DFT results

With PBEsol, we obtain for Ti2NiF9 (P-3m1) a compression modulus of 87 GPa.
With SevenNet-l3i5+D3(BJ) (machine-learned potential), we obtain for Ti$_{2}$N$_{2}$O (Cmc2$_{1}$, no. 36) a compression modulus of 67 GPa.
Calculations on Li$_{3}$AgH$_{4}$Se$_{4}$ (P2, no. 3) with PBEsol yield a compression modulus of 20 GPa.
With PET-MAD-S 1.6 (machine-learned potential), we obtain for AgPd$_{2}$Zn (P4/mmm, no. 123) (started as Cmmm) a compression modulus of 131 GPa.